When gaseous MoF5(OH)⁺ (doublet, cation of: pentafluoro(hydroxo)molybdenum) is calculated with ωB97X-D3(BJ), the maximum Hirshfeld spin population on a single F atom is 0.01 and the Hirshfeld N_α − N_β for the hydroxo ligand is 0.97.

We ran HSE06 (relaxed in HSE06) on an interstitial H2O (molecular or as 2 OH) in a-In-Ga-Zn-O with In:Ga:Zn = 2:1:3 (at a site beside a void where it rests at charge 0 as two hydroxyls, with O bonded to Zn at 2.03 Å, Zn at 2.23 Å, In at 2.27 Å, and O bonded to Ga at 1.89 Å, Zn at 1.99 Å, Zn at 2.20 Å) (remark: a learned potential made the glass; not checked against measurements, and a related check on crystals missed; one site in one model; includes a lasting rearrangement of the glass) and found that its energy of two hydroxyls relative to the intact molecule is -1.71 eV.

We ran a collision-limit estimate on ωB97M(2)//PBE0-D3(BJ) on the gas-phase reaction Hf(NMe2)2(OiPr)2 → Hf(NMe2)(OiPr)2 + NMe2 (remark: not checked against measurements) and found that its log₁₀ of the upper-bound high-pressure-limit rate coefficient in s⁻¹ at 200 °C is -22.7, its log₁₀ of the upper-bound high-pressure-limit rate coefficient in s⁻¹ at 300 °C is -15.4 and its log₁₀ of the upper-bound high-pressure-limit rate coefficient in s⁻¹ at 400 °C is -10.2.

When wurtzite Ga₀.₇₅Sc₀.₂₅N alloyed with La at 16.7% of the cation sites (0 GPa, Ga₂₈Sc₁₂La₈N₄₈ quasirandom supercell, single configuration) is calculated with r²SCAN (remark: not checked against measurements), the cell length a is 3.419 Å and the cell length c is 5.337 Å.

We ran r2SCAN+rVV10 on a C atom (bonded to 2 H and 2 C) of intact adsorbed EtCOOH on monoclinic HfO₂(1̄11) hydroxylated to 2.3 bridged and 2.3 terminal OH groups/nm² (surface coverage 0.76 nm⁻²) (remark: at best metastable, as a reacted form is lower) and found that its r(C-H) is 1.09 Å, its lower end of the C–C bond-length range is 1.50 Å, its longest C–C bond is 1.53 Å and its z coordinate relative to the highest non-hydrogen atom of the slab without adsorbate is 2.6 Å.

When a substitutional Te atom adjacent to a substitutional Ge atom in diamond cubic silicon (charge +2, atom: Si with 3 Si at 2.34 to 2.35 Å and 1 Te at 2.62 Å, 2.6 Å from the defect) is calculated with PBEsol ΔSCF on r2SCAN geometries (remark: such values missed their lab check; one k-point can split like atoms by about 0.3 eV; the frozen core may make Si's shifts 10 to 20% too large; less sure, as charge may have moved towards the hole), the binding-energy shift of the Si 2p photoemission peak from its position in the defect-free material is 1.16 eV.

We ran PBEsol + Boltzmann transport with a constant relaxation time on SrPt₂Cd₄ [P4₂/mnm, #136] (r2SCAN-relaxed structure) (remark: the same calculation in r2SCAN missed its lab check on Hall coefficients for a constant mean free path; a component's sign depends on the scattering that is assumed) and found that its ordinary low-field Hall coefficient R_H for B ∥ a at 295 K (negative for electrons) is 1.11 ×10⁻¹⁰ m³/C, its ordinary weak-field Hall coefficient at 295 K with the field along the c axis (negative for electron-like carriers) is 1.95 ×10⁻¹⁰ m³/C and its direction-averaged ordinary low-field Hall coefficient R_H at 295 K (negative for electrons) is 1.39 ×10⁻¹⁰ m³/C.

When gaseous Rh(SiH3) (name: (silyl)rhodium) is calculated with B2GP-PLYP-D3(BJ)//ωB97X-D3(BJ) (remark: the singlet is spin-contaminated, so the true gap may differ much), the singlet energy relative to the triplet (without ZPE) is 0.27 eV.

We ran transition-state theory on rev-vdW-DF2//r2SCAN+rVV10 on the reaction Ru(C5H5)* + H2 → RuH* + CpH on amorphous SiO2 with 4.1 OH per nm², carrying the product of O-H* + RuCp2 → O-Ru(C5H5)* + CpH (1.45 nm² cell, gas at 10 Pa) (remark: not checked against measurements; a lower path may exist; a structure isn't fully relaxed; one patch of a glass that a learned potential made; the precursor's own reaction is doubtful; the slab has a lower form) and found that its Arrhenius activation energy for reaction from the adsorbed state (250 °C) is 1.32 eV, its log10(k/s⁻¹) from the adsorbed state at 250 °C is -0.3, its log10(k_rev/s⁻¹) at 250 °C is 5.4 and its log10 of the gross forward rate per site in s⁻¹ at 250 °C, not corrected for the reverse reaction is -8.2.

We ran ωB97M-V//ωB97X-D3(BJ) on the breakup of the free Ag(OH)⁺ cation into a neutral Ag atom and the fragment ion OH⁺ (remark: not checked against measurements) and found that its dissociation energy at 0 K is 6.62 eV.

We ran PBEsol + Boltzmann transport with a constant mean free path on ZrTi₂Ga₄ [I4/mmm, #139] (r2SCAN-relaxed structure) (remark: the same calculation in r2SCAN missed its lab check; so anisotropic that a polycrystal's value can lie far from the mean) and found that its ordinary low-field Hall coefficient R_H for B ∥ a at 295 K (negative for electrons) is 3.10 ×10⁻¹⁰ m³/C, its ordinary weak-field Hall coefficient at 295 K with the field along the c axis (negative for electron-like carriers) is 1.44 ×10⁻¹⁰ m³/C and its direction-averaged ordinary low-field Hall coefficient R_H at 295 K (negative for electrons) is 2.54 ×10⁻¹⁰ m³/C.

We ran rev-vdW-DF2 on NH₂ adsorbed on the Rh(111) surface precovered with 6.0 × 10^14 NH/cm² (lateral cell area: 1.01 nm²) and found that its minimum bond length from adsorbed-species nitrogen to surface rhodium is 2.08 Å and its r(N–H) within the adsorbate is 1.02 Å.

We ran RPBE//rev-vdW-DF2 on an adlayer of atomic Co on Co/Si-terminated CoSi2(110) (1.21 nm² cell) (remark: not checked against measurements) and found that its ΔE_f per adsorbate at 0.8 nm^-2 vs. Co(s), mean is -1.26 eV, its ΔE_f per adsorbate at 2.5 nm^-2 vs. Co(s), mean is -1.22 eV, its ΔE_f per adsorbate at 4.9 nm^-2 vs. Co(s), mean is -1.09 eV and its ΔE_f per adsorbate at 23.9 nm^-2 vs. Co(s), mean is 0.16 eV.

We ran PBE0-D3(BJ)//ωB97X-D3(BJ) on the gas-phase reaction MoOF4 + Si(OOH)(OSiH3)3 → MoO(OOSi(OSiH3)3)F3 + HF (second reactant: a molecular model of a hydroperoxide; surface modeled: silica) (remark: not checked against measurements; another of the model's groups binds in the highest saddle, which may lie too low) and found that its activation enthalpy at 298 K relative to the separated reactants on the singlet surface is 25.5 kJ/mol.

We ran optB88-vdW//rev-vdW-DF2 on Ti(NH)F₃* → Ti(HF)NF₂* on N/Ti-terminated TiN(100) (remark: the same calculation in rev-vdW-DF2 missed its lab check) and found that its transition-state energy relative to the adsorbed reactant is 2.50 eV.

We ran PBE0-D3(BJ)//ωB97X-D3(BJ) on the gas-phase dissociative electron attachment e⁻ + ReCl → Re + Cl⁻ (remark: not checked against measurements; includes a large, rough spin-orbit shift; a ground state's spin is unsure) and found that its thermochemical threshold at 0 K is -0.03 eV.

We ran LAK on r2SCAN geometries on a Ga atom (bonded to 4 O; 2.12 Å from the defect) at an O vacancy holding two H (charge +2; as one H on metal and a hydroxyl; the missing O was bonded to 2 Ga and 1 Zn; nearest metals Ga at 1.7 Å, Ga at 2.1 Å, Zn at 2.2 Å, Zn at 3.3 Å and Zn at 3.5 Å) in amorphous Ga-Zn-O with Ga:Zn = 1:1 (remark: such values missed their lab check; a learned potential made the glass) and found that its C_Q (e²qQ/h) of ⁷¹Ga is 24.1 MHz.

We ran harmonic transition-state theory on RPBE//rev-vdW-DF2 on the reaction Al(CH3)2Cl* → Al(CH3)Cl* + CH3* on Al/Co-terminated CoAl(110) precovered with 1.9 (EtCp) per nm² (lateral cell area: 1.6 nm²) (remark: the program warned about an electronic state; it may split as it lands; may be too fast, as any rise to the separated fragments isn't counted) and found that its log10 of the forward rate coefficient in s⁻¹ at 200 °C is 5.4, its log10 of the forward rate coefficient in s⁻¹ at 300 °C is 6.5 and its log10 of the forward rate coefficient in s⁻¹ at 400 °C is 7.2.

When a vacancy of Al next to a vacancy of N in wurtzite AlN [P63mc] (charge +1, spin 1/2, about C1 symmetry, nucleus: Al with 4 N at 1.87 to 1.90 Å, 1.87 Å from the atom with the most spin) is calculated with r2SCAN on HSE06 geometries (remark: the isotropic part lacks core polarization), the ²⁷Al Fermi contact coupling A_iso is -28.0 MHz and the ²⁷Al dipolar hyperfine coupling b (A_∥ = a_iso + 2b) is 0.71 MHz.

When the Ca–As pair (neutral atoms, isolated) (state: lowest found, energy reference: free atoms) is calculated with scalar-relativistic MP2 (remark: not checked against measurements), the interatomic potential energy U(r) at r = 1.1 Å is 75.46 eV, the interatomic potential energy U(r) at r = 1.2 Å is 49.64 eV, the interatomic potential energy U(r) at r = 1.3 Å is 32.99 eV, the interatomic potential energy U(r) at r = 1.4 Å is 22.26 eV, the interatomic potential energy U(r) at r = 1.5 Å is 15.25 eV and the interatomic potential energy U(r) at r = 1.6 Å is 10.54 eV.

We ran r²SCAN on wurtzite AlN alloyed with Sc at 4.17% of the cation sites (unstressed single-domain crystal, disorder represented by a single Al₄₆Sc₂N₄₈ quasirandom cell) and found that its piezoelectric strain coefficient d33 is 5.8 pm/V, its piezoelectric strain coefficient d31 is -2.3 pm/V, its piezoelectric strain coefficient d15 is -2.5 pm/V and its thin-film piezoelectric coefficient d33,f along c, substrate-clamped is 4.34 pm/V.

When an In atom (neighbours O at 2.09, 2.09, 2.10 and 2.24 Å; nearest metal Ga at 3.09 Å; 1.73 Å from the defect) at an O vacancy (charge +1; the missing O was bonded to 1 In and 2 Ga; nearest metals In at 1.7 Å, Ga at 1.8 Å, Ga at 2.3 Å, Ga at 3.2 Å and Ga at 3.6 Å) in low-density amorphous InGaZnO₄ (4.75 g/cm³) is calculated with LAK on r2SCAN geometries (remark: not checked against measurements; a learned potential made the glass; the isotropic part lacks core polarization; this form is never the stable one in HSE06), the isotropic ¹¹⁵In HFCC is 1557 MHz, the smallest-magnitude eigenvalue of the In-115 hyperfine matrix is 1505 MHz, the ¹¹⁵In A-tensor principal value (middle by absolute value) is 1508 MHz and the principal ¹¹⁵In hyperfine coupling constant of greatest magnitude is 1659 MHz.

When the Σ3 (77-2)/(1 1 10)[1-10] asymmetric tilt grain boundary in bcc Nb is calculated with PBEsol (remark: not checked against measurements), the W_sep is 4.22 J m⁻².

When an O atom (bonded to 2 In, 1 Ga and 1 Zn; 3.32 Å from the defect) at an O vacancy (charge +2; the missing O was bonded to 4 In; nearest metals In at 1.8 Å, In at 2.2 Å, In at 2.2 Å, In at 2.8 Å and In at 3.6 Å) in amorphous In-Ga-Zn oxide (In:Ga:Zn = 5:1:6) is calculated with r²SCAN (remark: such values missed their lab check; a learned potential made the glass; includes a lasting rearrangement of the glass), the ¹⁷O quadrupolar coupling constant C_Q is -3.36 MHz and the quadrupole asymmetry parameter η is 0.39.